{"compound": "CrSi₂", "space_group": "P6₂22, #180", "system": "C40 structure, in shear on (11-21) along [1-100], other stresses relaxed", "method": "HSE06 on r²SCAN geometries", "remark": "the same calculation in r2SCAN missed its lab check", "estimated ideal shear strength (ISS) at the peak strain from r2SCAN [GPa]": 26.8}
{"compound": "gaseous Rh(hfac)(CO)", "system": "name: carbonyl(hexafluoroacetylacetonato)rhodium", "method": "G0W0@ωB97X-D3(BJ)//ωB97X-D3(BJ)", "remark": "not checked against measurements", "IE of occupied level 7, numbered from the top with degenerate levels merged [eV]": 12.7, "IE of occupied level 8, numbered from the top with degenerate levels merged [eV]": 14.5, "IE of occupied level 9, numbered from the top with degenerate levels merged [eV]": 15.0, "IE of occupied level 10, numbered from the top with degenerate levels merged [eV]": 15.1, "IE of occupied level 11, numbered from the top with degenerate levels merged [eV]": 15.5, "IE of occupied level 12, numbered from the top with degenerate levels merged [eV]": 15.6}
{"compound": "In-Ga-O in the amorphous phase (In:Ga at. ratio 1:1)", "system": "In atom (neighbours O at 2.07, 2.13, 2.21, 2.23, 2.27 and 2.30 Å; nearest metal Ga at 3.02 Å; 4.58 Å from the defect) at an O vacancy with one H 3.1 Å away (charge 0; as H on metal; the missing O was bonded to 1 In and 2 Ga; the metals nearest to the vacant site are Ga at 1.9 Å, Ga at 2.2 Å, In at 2.2 Å, Ga at 2.6 Å and Ga at 3.5 Å)", "method": "LAK on r²SCAN geometries", "remark": "a learned potential made the glass; it may ionize in a larger cell; this form is never the stable one in HSE06", "Ns↑ − Ns↓ in the atom's PAW sphere [electrons]": 0.004, "atomic p spin population (PAW sphere) [electrons]": 0.001, "d spin density integrated over the atom's PAW sphere [electrons]": 0.000}
{"compound": "zinc-blende ZnS", "system": "N in an interstitial position (Nᵢ)", "method": "r²SCAN with HSE06 band edges", "remark": "a lower state may be missing", "zero-phonon energy for electron capture at a centre of charge +1 [eV]": 2.18, "reorganisation energy λ for electron capture by a centre of charge +1 [eV]": 0.61, "mean phonon energy ħω for electron capture at q = +1 [meV]": 61, "classical barrier for electron capture by multiphonon emission at a center of charge +1 [eV]": 1.00, "free-to-bound emission linewidth at 300 K (electron capture in charge state +1) [eV]": 0.50}
{"compound": "one Ga adatom on a θ-TaN(0001) slab whose next N layer is wholly NH", "method": "transition-state theory on RPBE with rev-vdW-DF2's prefactor", "remark": "the same calculation in r2SCAN+rVV10 missed its lab check on barriers; an idealized termination", "adatom hop rate per path along the easy diffusion direction at 25 °C [s⁻¹]": 4.3e+10, "adatom hop rate per path along the easy diffusion direction at 100 °C [s⁻¹]": 9.8e+10}
{"compound": "β-Ga₂O₃", "space_group": "C2/m, #12", "system": "Hf incorporated on the Ga sublattice neighboring H in an interstitial position (Hf_Ga–Hᵢ), in its lowest form at each charge", "method": "DD-r²SCAN", "remark": "not checked against measurements", "lowest eigenvalue of the elastic dipole tensor in charge state 0 (positive for lattice expansion) [eV]": 11.1, "median of the three elastic dipole tensor eigenvalues for the defect with charge 0 (positive when the crystal tends to expand) [eV]": 15.5, "largest eigenvalue of the defect force-dipole tensor at charge 0 (positive when the defect expands the lattice) [eV]": 16.8}
{"compound": "2H-MoS₂", "space_group": "P6₃/mmc, #194", "system": "Ta incorporated on the Mo sublattice neighboring H in an interstitial position (Ta_Mo–Hᵢ), 2H polytype, at the measured lattice, charge 0, C2v symmetry, local vibrational mode: the 3rd highest of 4", "method": "RPBE", "mode frequency (harmonic) [cm^-1]": 640}
{"compound": "β-Si₃N₄(0001) with 6.0 NH₂/nm² and 6.0 NH/nm²", "system": "band of the wag of CH2 bonded to C and Si (mixed with the bend of NH bonded to two Si; one mode per cell) at the reacting site after the step N-H* + Si(nPr)(OMe)3 → N-Si(nPr)(OMe)2* + MeOH, 1.5 nm² cell", "method": "PBEsol", "remark": "such values missed their lab check in r2SCAN+rVV10; the product may have lower forms", "harmonic normal-mode frequency [cm^-1]": 1168}
{"compound": "Ga-Zn-O in the amorphous phase (Ga:Zn at. ratio 5:1)", "system": "nearest metal to an H on metal at an O vacancy holding one H (charge -1; with two electrons trapped on metals)", "method": "HSE06 on r²SCAN geometries", "remark": "such values missed their lab check; a learned potential made the glass; some sites include a lasting rearrangement of the glass", "arithmetic mean of the unsigned ⁷¹Ga quadrupole couplings C_Q (eQV_zz/h) at 21 such gallium sites [MHz]": 21.8, "minimum absolute ⁷¹Ga quadrupolar coupling constant C_Q among 21 sites where that atom is Ga [MHz]": 6.3, "largest magnitude of the ⁷¹Ga quadrupole coupling constant C_Q over 21 sites where the metal is Ga [MHz]": 37.9, "standard deviation (1σ) of the magnitude of the ⁷¹Ga quadrupolar coupling constant C_Q over 21 sites where that atom is Ga [MHz]": 8.0, "mean magnitude of the ⁷¹Ga quadrupole coupling constant C_Q over the 12 sites bonded to 3 O and 1 H [MHz]": 22.3, "mean magnitude of the ⁷¹Ga quadrupole coupling constant C_Q over the 9 sites bonded to 4 O and 1 H [MHz]": 21.0}
{"compound": "F_O in the TiN(001)/m-HfO₂(010)/TiN(001) stack with 7.5 excess O per nm²", "system": "4.5 Å from the electrode's outer plane at interface 1, in the monoclinic HfO2, at a site bonded to 3 Hf, 9.4×10¹³ per cm²", "method": "HSE06", "remark": "one site in one model; includes a wider rearrangement of the stack; not checked against measurements", "formation energy at the metal gate Fermi level, chemical potentials from F₂ and O₂ molecules [eV]": -0.40}
{"compound": "monoclinic HfO₂", "system": "Ba incorporated on the Hf sublattice neighboring Ta incorporated on the Hf sublattice (Ba_Hf–Ta_Hf), net spin 1 μB at charge -2 and 2 μB at charge -3", "method": "r²SCAN", "remark": "the spin is unsure; the pair isn't bound at some charges; one charge would lose its carrier to a band; from an extrapolated curve; such barriers missed their lab check, and real ones can be far lower", "nonradiative electron capture barrier in the Marcus approximation, charge state -2 before capture [eV]": 0.27}
{"compound": "Mo2C", "space_group": "Pbcn", "system": "ζ-Fe2N-type structure, axes a < c < b, in tension along [100], other stresses relaxed", "method": "RPBE", "σ_true at 14% tensile strain [GPa]": 22.3, "σ_true at 15% tensile strain [GPa]": 22.2, "σ_true at 15.3% tensile strain [GPa]": 21.2, "σ_true at 15.6% tensile strain [GPa]": 20.6, "σ_true at 16.2% tensile strain [GPa]": 20.3, "σ_true at 17.5% tensile strain [GPa]": 20.4}
{"compound": "reaction Ru(dmpd)2* → Ru(CH3C(CH)CHC(CH2)CH3)(dmpd)* + H* on Ru(0001) precovered with 0.6 dmpd per nm²", "system": "1.59 nm² cell, dmpd: 2,4-dimethylpentadienyl", "method": "optB88-vdW//rev-vdW-DF2", "remark": "the same calculation in rev-vdW-DF2 missed its lab check on clean surfaces' barriers", "activation energy from the adsorbed reactant [eV]": 0.26, "ETS(covered) − ETS(clean), both relative to the gas phase [eV]": 0.12}
{"compound": "gas-phase proton-transfer ligand exchange between MoOF₄ and (CH₃)₂NNH₂ forming MoO(CH₃N(CH₃)NH)F₃ + HF", "method": "CCSD(T)//ωB97X-D3(BJ)", "remark": "the same calculation in ωB97M-V missed its lab check on activation energies; its basis overbinds saddles with such heavy atoms, so the barrier is probably too low", "enthalpic barrier at 298 K from infinitely separated reactants along the singlet reaction path [kJ/mol]": -44.7}
{"compound": "hydroxylated α-Al2O3(0001), with 15.3 bridging OH per nm²", "system": "band of the bend of OH bonded to two Al (2 modes per cell) at the reacting site after the step O-H* + O-SiMe2(NMe2)* → (O)2SiMe2* + HNMe2 (earlier: SiMe2(NMe2)2 binds at O-H and loses NMe2 as HNMe2), 1.4 nm² cell", "method": "r²SCAN+rVV10", "remark": "not checked against measurements; the product may have lower forms; less sure, as it couples to atoms that were held", "integrated IR absorption intensity per cell, polarised along the surface normal [km/mol]": 2.3}
{"compound": "amorphous 1:2:1 indium-gallium-zinc oxide", "system": "O atom (bonded to 2 Ga and 1 Zn; 3.25 Å from the defect) at an O vacancy (charge 0; the missing O was bonded to 2 Ga and 1 Zn; nearest metals Ga at 1.6 Å, Ga at 1.9 Å, Zn at 2.6 Å, Ga at 3.0 Å and Ga at 3.1 Å)", "method": "r²SCAN", "remark": "such values missed their lab check; a learned potential made the glass", "NQCC C_Q for ¹⁷O [MHz]": 5.37, "η (EFG)": 0.59}
{"compound": "the reaction RhCl(CO)2* → Rh(CO)2* + Cl* on Al/Rh-terminated RhAl(110) precovered with 15.8 Rh per nm²", "system": "1.01 nm² cell", "method": "RPBE//rev-vdW-DF2", "remark": "the clean surface's value is doubtful", "ETS(covered) − ETS(clean), both relative to the gas phase [eV]": -0.43}
{"compound": "Ga-Zn-O in the amorphous phase (Ga:Zn at. ratio 1:2)", "system": "11 non-hydroxyl O atoms (those within 4 Å of the defect) at interstitial H (charge +1; as a hydroxyl; nearest metals Zn at 2.3 Å, Zn at 2.5 Å, Ga at 2.6 Å, Zn at 2.8 Å and Ga at 2.9 Å)", "method": "r²SCAN", "remark": "not checked against measurements; a learned potential made the glass; includes a lasting rearrangement of the glass; without the cell's charged background, about 0.2 eV higher per unit of positive charge", "mean initial-state chemical shift in O 1s binding energy with respect to the same sites in the defect-free host [eV]": -0.02}
{"compound": "amorphous HfO2 on amorphous InGa3Zn2O8", "system": "O atom (bonded to 1 Ga at 1.81 Å and 2 Zn at 1.92 to 1.93 Å; 5.3 Å from the defect's centre; 0.3 Å into the amorphous InGa3Zn2O8 from the interface) at an O vacancy (charge 0; 1.1 Å into the amorphous HfO2 from the interface) in a stack", "method": "PBEsol ΔSCF on HSE06 geometries", "remark": "atoms' shifts narrowly missed their lab check; one small model of the interface", "defect-induced shift in the O 1s binding energy of the same atom [eV]": 0.04, "O 1s binding-energy shift excluding final-state screening, vs. the same atom with no defect [eV]": 0.07, "screening part of the defect-induced O 1s core-level shift (same atom, with vs. without the defect) [eV]": -0.03}
{"compound": "2H-WS2", "space_group": "P63/mmc", "system": "C on S's site next to a vacancy of W, 2H polytype, at the measured lattice, charge 0, C1 symmetry, local vibrational mode: the 5th highest of 6, mostly of atoms other than the defect's C, in a phonon gap", "method": "r²SCAN", "remark": "its lab check passed, but had no case like this", "¹²C→¹³C isotope shift of the harmonic frequency for the defect's C atom [cm^-1]": -0.3, "harmonic isotope shift for ³²S → ³⁴S at an S atom 1.80 Å from the defect's C [cm^-1]": -3.3}
{"compound": "In-Zn-O in the amorphous phase (In:Zn at. ratio 2:1)", "system": "Zn atom (bonded to 4 O; to 5 O without the defect; 2.41 Å from the defect) at an O vacancy holding two H (charge +2; as one H on metal and a hydroxyl; the missing O was bonded to 3 In and 1 Zn; nearest metals In at 2.1 Å, In at 2.1 Å, In at 2.6 Å, Zn at 2.9 Å and In at 3.2 Å)", "method": "LAK on r²SCAN geometries", "remark": "such values missed their lab check; a learned potential made the glass", "C_Q (e²qQ/h) of ⁶⁷Zn [MHz]": 31.0}
{"compound": "IrSi", "space_group": "Pnma, #62", "system": "substrate-free layer, 1.25 nm thick, parallel to the (101) plane, 18 atomic layers, both faces Ir-terminated and cut 0.21 Å above the next Si layer", "method": "r²SCAN", "remark": "magnetic here, unlike the bulk, perhaps spuriously; functionals differ widely on its moments", "largest local magnetic moment on any atom [μ_B]": 0.16, "lowest site magnetic moment (largest moment taken as positive) [μ_B]": -0.01, "Σμ_i over all atoms in the 24-atom cell [μ_B]": 0.40}
{"compound": "H interstitial near the o-HfO₂(100)/a-SiO₂ interface", "system": "4.0 Å into the orthorhombic HfO2 from interface 2, bonded to 1 O at charge +1, bonded to 3 Hf at charge -2", "method": "HSE06", "remark": "one site in one model", "M_tot (spin) for charge state +1 [μ_B]": 0.00, "H–O bond length, the shortest bond of the H atom, in charge state +1 [Å]": 0.966, "IAO atomic charge of H for the defect in charge state +1 [e]": 0.36}
{"compound": "In-Ga-O in the amorphous phase (In:Ga at. ratio 3:1)", "system": "In atom (bonded to 5 O; 3.41 Å from the defect) at interstitial H (charge -1; as H on metal; nearest metals In at 1.8 Å, In at 1.9 Å, Ga at 2.8 Å, In at 3.1 Å and In at 3.4 Å)", "method": "HSE06 on r²SCAN geometries", "remark": "such values missed their lab check, which had only other elements; a learned potential made the glass; usually not the lowest form at this charge; the sign means little, as η is near 1", "¹¹⁵In quadrupolar coupling constant C_Q [MHz]": -250}